DFT results

When titanium substituting for zirconium in cubic MgZrPtAg (F-43m) (substitution level 1/8) is calculated with r2SCAN, the substitution energy is 0.43 eV.

We ran r2SCAN on antimony substituting for selenium in trigonal Sn3SeTe2 (P-3m1) (substitution level 1/4) (remark: doubtful) and found that its substitution energy is 0.90 eV.

When P substituting for Si (site 6 of 9) in Si (P21/m) (1 in 36) is calculated with HSE06 (remark: doubtful: it includes the strain energy of another functional's geometry), the substitution energy is 0.44 eV.

We ran HSE06 on tellurium substituting for phosphorus in monoclinic ZnGePAs (Cc) (substitution level 1/8) (remark: doubtful: it includes the strain energy of another functional's geometry) and found that its substitution energy is 1.43 eV.

We ran LDA on Cd substituting for Sc in SrSc2O4 (Fd-3m) (1 in 8) (remark: doubtful: it includes the strain energy of another functional's geometry) and found that its substitution energy is 8.14 eV.

When Pb substituting for In (site 1 of 2) in Sc2In3AlN6 (P2/m) (1 in 6) is calculated with r2SCAN, the substitution energy is 2.44 eV.

When cadmium substituting for bismuth in A15 Nb3Bi (substitution level 1/8) is calculated with optPBE-vdW, the substitution energy is 0.89 eV.

When selenium substituting for antimony (next to 4 Ga) in orthorhombic Ga3AlPSb3 (Amm2) (substitution level 1/12) is calculated with HSE06 (remark: doubtful: it includes the strain energy of another functional's geometry), the substitution energy is 0.00 eV.

When Si substituting for Pd in L12 FePd3 (Pm-3m) (1 in 24) is calculated with SevenNet-l3i5 (machine-learned potential), the substitution energy is -0.78 eV.

We ran r2SCAN on Fe substituting for Au in delta-AuSn (P63/mmc) (1 in 16) and found that its substitution energy is 0.82 eV.

When cadmium substituting for copper in tetragonal RbCuO (I4/mmm) (substitution level 1/12) is calculated with PBEsol, the substitution energy is 1.11 eV.

When zirconium substituting for hafnium in cubic HfAg3S4 (P-43m) (substitution level 1/4) is calculated with OFR2 (remark: doubtful: it includes the strain energy of another functional's geometry), the substitution energy is 0.05 eV.

When vanadium substituting for platinum in rhombohedral CuPtF6 (R-3) (substitution level 1/4) is calculated with r2SCAN, the substitution energy is -8.38 eV.

When magnesium substituting for aluminum (next to 4 P) in rhombohedral InAl3P3Sb (R3m) (substitution level 1/12) is calculated with PBEsol, the substitution energy is 0.15 eV.

When Mg substituting for Pb in β-PbO2 (P42/mnm) (1 in 8) is calculated with AM05 (remark: doubtful: it includes the strain energy of another functional's geometry), the substitution energy is 0.03 eV.

We ran PBEsol on lead substituting for phosphorus (site 2 of 2) in orthorhombic cadmium diphosphide (substitution level 1/16) and found that its substitution energy is 1.75 eV.

We ran HSE06 on Mn substituting for Hf in HfTiP (P31m) (1 in 9) and found that its substitution energy is 1.67 eV.

We ran LDA on indium substituting for polonium in cubic PoSe3 (Im-3m) (substitution level 1/16) (remark: doubtful: the k-mesh, or the interpolation on it, may be too coarse) and found that its substitution energy is -1.17 eV.

We ran HSE06 on S substituting for Se (next to 1 Mo and 2 Ti) in TiMo3Se3Te5 (P1) (1 in 6) (remark: doubtful: it includes the strain energy of another functional's geometry) and found that its substitution energy is -0.35 eV.

When gallium substituting for aluminum (next to 8 Ag and 4 Al) in tetragonal Ag5Al3 (P-4m2) (substitution level 1/12) is calculated with r2SCAN, the substitution energy is 0.20 eV.

When barium substituting for rubidium in monoclinic RbNbOBr4 (C2) (substitution level 1/4) is calculated with HSE06+D3(BJ), the substitution energy is -2.11 eV.

When zinc substituting for copper in rhombohedral SrNiCuGa (R3m) (substitution level 1/8) is calculated with r2SCAN (remark: doubtful), the substitution energy is -0.21 eV.

When tellurium substituting for arsenic (site 5 of 6) in triclinic In7As6Sb (P1) (substitution level 1/12) is calculated with r2SCAN (remark: doubtful), the substitution energy is 0.44 eV.

When oxygen substituting for nitrogen in orthorhombic InGaNSb (Pmn2_1) (substitution level 1/8) is calculated with MACE-MPA-0 (machine-learned potential), the substitution energy is -2.70 eV.